Calculated properties

Compound	Space group	System	Method	Remark	Result	expt.
Mo8 Nb1 W2	C2/m	-	r²SCAN	-	net magnetization 0.00 μ_B/atom	-
Cu2 Ga2 S3 Te1	C2	temperature: 900, bands: hse06, doping: 19	r2SCAN's bands fitted to HSE06's (with spin-orbit coupling)	-	bandgap of the input band structure (HSE06 with spin-orbit coupling, negative if the bands overlap) 1.73 eV	-
Cu1 O2 Rb5 S1	P4/mmm	plane: (1 0 0), donors: 10, acceptors: 10, bias: 0.3, share: 20	HSE06's form (at 20% exact exchange) with spin-orbit coupling	-	computed minimum direct gap minus fundamental gap 0.02 eV; n-region electron density-of-states mass mde 0.68 mₑ	-
In3 Sb1 Te3	Cm	carriers: electrons	HSE	-	HSE06 electron effective mass along the lightest direction 0.09 mₑ; largest principal electron effective mass (HSE06) 0.18 mₑ; assured HSE06 electron DOS effective mass 0.10 mₑ; HSE06 Fermi surface complexity factor for electrons 0.9; assured Fermi surface complexity factor for electrons from HSE06 0.9; minimum vertical separation between the two lowest conduction bands near the CBM (HSE06) 0.46 eV	-
Mg3SbN	Pm-3m	-	r²SCAN	-	shear modulus G 68 GPa; Young modulus 162 GPa	-
Cu2CdSiS4	Pmn21	-	r2SCANh	without LO-TO splitting	highest-frequency Γ mode without LO–TO splitting 530 1/cm	-
Mg1 P2 Zn2	P4_2/nmc	-	r2SCAN+rVV10	-	net magnetization 0.00 μ_B/atom	-
Ho1 Ni2 Si3	I4/mmm	-	r²SCAN	-	width of the hyperbolic energy window 0.00 eV; chroma C* 7; L* 71; CIE a* 7; CIELAB yellow-blue coordinate b* -1; lowest plasma energy ħω_p over all polarisations 2.64 eV	-
NaYSe2	R-3m	temperature: 300	r²SCAN	-	r2SCAN Boltzmann-transport lattice thermal conductivity κl along the best-conducting direction at 300 K 5.81 W m-1 K-1; Tr(κL)/3 of the isotopically pure material at 300 K (BTE, r2SCAN functional) 4.54 W m-1 K-1; 4ph share of heat-carrying phonon scattering at T = 300 K in r2SCAN 15.6 %; Λ50 at 300 K (phonon BTE, r2SCAN) 18.7 nm; lattice contribution to the thermal conductivity along a at 300 K (Boltzmann transport, r2SCAN functional) 5.81 W m-1 K-1; phonon thermal conductivity along b at 300 K from r²SCAN Boltzmann transport calculations 5.81 W m-1 K-1	-
tetragonal garnet calcium metagermanate	-	-	r²SCAN	-	Λ50 at 300 K (phonon BTE, r2SCAN) 50.6 nm; four-phonon (4ph) share of scattering among the phonons responsible for heat transport at 300 K from the Peierls–Boltzmann equation in r2SCAN 4.0 %	-
Ga3 O1 Ti5	P6_3/mcm	-	GGA-PBEsol	-	volume per atom 14.1 Å3/atom	-
Ge3 Li1 Sb1 Se5	R3m	-	r2SCAN+rVV10	-	formation energy -0.39 eV atom⁻¹	-
xenotime-type lutetium orthoarsenate	-	-	r²SCAN	-	lattice contribution to the thermal conductivity along a at 300 K (Boltzmann transport, r2SCAN functional) 9.76 W m-1 K-1; phonon thermal conductivity along b at 300 K from r²SCAN Boltzmann transport calculations 9.76 W m-1 K-1; c-axis lattice thermal conductivity at 300 K from the Boltzmann transport equation with r2SCAN 12.43 W m-1 K-1; Λ50 at 300 K (phonon BTE, r2SCAN) 50.6 nm; Tr(κL)/3 of the isotopically pure material at 300 K (BTE, r2SCAN functional) 10.66 W m-1 K-1; four-phonon (4ph) share of scattering among the phonons responsible for heat transport at 300 K from the Peierls–Boltzmann equation in r2SCAN 4.3 %	-
hexagonal molybdenum(IV) telluride	-	-	r2SCAN+rVV10	-	crystal density 7.57 g cm⁻³; decomposition energy (negative if stable) -79 meV per atom; cohesive energy 3.98 eV atom⁻¹	density = 7.7 g/cm³, cohesive energy = 4.05 eV per atom (heats of formation)
monoclinic Cu2GeS3	Cc	-	HSE	-	a-axis lattice thermal conductivity at 300 K (BTE, HSE06) 4.16 W m-1 K-1; bb component of the lattice thermal conductivity tensor at 300 K (BTE with HSE06 force constants) 3.72 W m-1 K-1; c-axis lattice thermal conductivity at 300 K from the Boltzmann transport equation with HSE06 4.10 W m-1 K-1; κ-weighted median phonon MFP (HSE06, BTE, 300 K) 115.9 nm; average lattice thermal conductivity without isotope scattering at 300 K from the Boltzmann transport equation using HSE06 3.91 W m-1 K-1; relative contribution of four-phonon processes to the scattering of heat-carrying modes at 300 K, from the Boltzmann transport equation with HSE06 12.4 %	thermal conductivity = 1.2 W/(m K) (polycrystal, 298 K)
FeCo5Ga2	I4/mmm	-	r2SCAN+rVV10	-	net magnetization 1.36 μ_B/atom	-
Cu2 O5 Sr3	Immm	-	r2SCAN+U	without scattering by spins	a-axis lattice thermal conductivity κ_lat at 300 K (r2SCAN+U, phonon BTE) 6.19 W m-1 K-1; b-axis lattice thermal conductivity κl at T = 300 K from Boltzmann transport theory at the r²SCAN+U level 9.35 W m-1 K-1; c-axis lattice thermal conductivity at 300 K from the Boltzmann transport equation with r2SCAN+U 6.66 W m-1 K-1; maximum directional κL at 300 K from the r2SCAN+U phonon Boltzmann transport equation 9.35 W m-1 K-1; r2SCAN+U BTE mean phonon thermal conductivity at 300 K neglecting phonon-isotope scattering 7.43 W m-1 K-1	-
Pt2 Sn1 Y1	P6_3/mmc	-	r²SCAN	-	root-mean-square Fermi speed ⟨v_F²⟩^(1/2) 6.39 10⁵ m/s; plasma frequency ωp along a 5.37 eV; plasma energy along the b direction 5.37 eV; plasma frequency ωp along c 3.25 eV	-
Mg2TeSe	R3m	temperature: 500	r2SCAN+rVV10	-	c-axis lattice thermal conductivity at 500 K from the Boltzmann transport equation with r2SCAN 5.58 W m-1 K-1	-
Cd5 O1 S4	Cmc2_1	-	r2SCAN+rVV10	without LO-TO splitting	highest-frequency Γ mode without LO–TO splitting 430 1/cm	-
Sr3Ga3TaSi2O14	P321	-	DD-RSH-CAM with spin-orbit coupling	-	computed energy gap 7.76 eV	-
Gd2 Pb1 Se4	P2/m	-	Boltzmann equation in the hybrid HSE06	without scattering by spins	ratio of maximum to minimum directional lattice thermal conductivity at 300 K from the Boltzmann transport equation with HSE06 1.81; lowest principal lattice thermal conductivity κ_lat at T = 300 K with the HSE06 hybrid functional 0.75 W m-1 K-1; average κL at 300 K (HSE06, BTE) 1.08 W m-1 K-1	-
Ho6BiO12	R-3	-	r²SCAN	4f moments left out	maximum on-site magnetic moment 0.16 Bohr magnetons; μ_0M_s 0.04 T; absolute DOS spin polarization at EF 100 %; E(lowest non-FM order) − E(FM) 14 meV per magnetic atom	-
Ba1 Cr1 F5	P2_12_12_1	-	r²SCAN	-	computed energy gap 3.53 eV	-
Ge1 Sc5 Te4	R-3m	-	r2SCAN+rVV10	-	volume per atom 24.4 Å3/atom	-
strontium zirconium oxide (SrZrO3)	Cmcm	-	r2SCAN+rVV10	-	computed energy gap 4.10 eV	-
PtGeS	Pca21	-	r²SCAN	-	formation energy -0.68 eV atom⁻¹	-
Hf3 Mo1 Zn2	Cmmm	-	r²SCAN	-	shear modulus G 52 GPa; Young modulus 137 GPa	-
Hf2 Sb3 Te1	P2_1/m	-	r2SCAN+rVV10	-	shear modulus G 40 GPa; Young modulus 104 GPa	-
ZrTi2Sb	Cmcm	(010) surface	r²SCAN	-	surface energy σ 1.49 J/m^2	-
YPd2Si2	I4/mmm	-	Meep, on r2SCAN	-	wire-grid polarizer extinction ratio at 248 nm 27.4 dB; transmittance of the wire-grid polariser at a wavelength of 248 nm 44 %	-
Pt2 Sb1 Sc5(114) slab	I4/mcm	-	r²SCAN	-	surface energy σ 1.20 J/m^2	-